DFT results

CoPuO$_4$(OH)$_2$ (P$\bar{1}$, #2) was studied in r2SCAN+U shifted to the HSE06 gap, where its zero-frequency electronic refractive index equals 2.34, its high-frequency dielectric constant ε$_∞$ equals 5.48, its refractive index at 589 nm equals 2.54, its long-wavelength birefringence equals 0.416, its birefringence Δn at 589 nm equals 0.461 and its Abbe no. equals 6.6.
Within DFT (r2SCAN), CaRh2RuO6 (R3) is found to have an E$_f$ of -1.42 eV per atom.
Within DFT (r2SCAN), Ba$_4$CuSb$_3$O$_{12}$ (Im$\bar{3}$m, #229) is found to have a 5d-projected local density of states at the Fermi level per eV per barium atom of 0.001, a 3d-projected local density of states at the Fermi level per eV per copper atom of 1.70, a 5s-projected local density of states at the Fermi level per eV per antimony atom of 0.029, a 5p-projected local density of states at the Fermi level per eV per antimony atom of 0.011 and a 2p-projected local density of states at the Fermi level per eV per oxygen atom of 0.024.
Within r2SCAN+U, the lithium nickel platinum oxide Li$_2$Ni$_2$PtO$_6$ (C2/m, #12) is found to have a magnitude of the Ni quadrupole coupling constant of 13.3 MHz and a highest NQR transition frequency for Ni of 6.83 MHz.
Within r2SCAN+rVV10, KAmPo$_2$ (R$\bar{3}$m, #166) is found to have an unsigned on-site spin magnetic moment (Am, w/ SOC) of 6.16 μ_B and an unsigned on-site spin magnetic moment (Po, w/ SOC) of 0.11 μ_B.
Within r2SCAN+rVV10, the yttrium telluride Y$_2$Te (C2/m, #12) is found to have a g(E$_F$) of 0.63 per eV per atom.
VPt6In (P4/mmm) was studied in DFT (r2SCAN), where its unsigned on-site spin magnetic moment (V, w/ SOC) equals 1.34 μ_B.
Within DFT (r2SCAN), MoO(P$_2$O$_7$) (Pnma, #62) is found to have a n(Mo 4d) per atom summed over filled states of 3.4, a normalized first moment of the occupied Mo 4d projected density of states about the VBM of -5.40 eV, a n(P 3p) per atom summed over filled states of 1.1, a normalized first moment of the occupied P 3p projected density of states about the VBM of -6.09 eV, a n(O 2p) per atom summed over filled states of 4.9 and a normalized first moment of the occupied O 2p projected density of states about the VBM of -3.64 eV.